formula  case  method  remark  adsorption energy (negative if bound) [eV]
BuOH adsorbed on amorphous Al2O3 with 7.2 OH per nm²  undissociated, 0.90 molecules/nm²  RPBE-D3//r2SCAN+rVV10  not checked against measurements; one small patch, and a learned potential made the glass; the surface is metastable, as it has a lower form  -1.18
WCl5 adsorbed on α-cristobalite SiO2(101) with 4.9 single silanols per nm²  coverage 0.61 per nm², intact  HSE06-D3//r2SCAN+rVV10  the same calculation in r2SCAN+rVV10 missed its lab check  -1.18
imidazole adsorbed on Si(100)-(2×1), with one H on each dimer atom  undissociated, 0.85 molecules/nm²  RPBE-D3//r2SCAN+rVV10  not checked against measurements  -0.29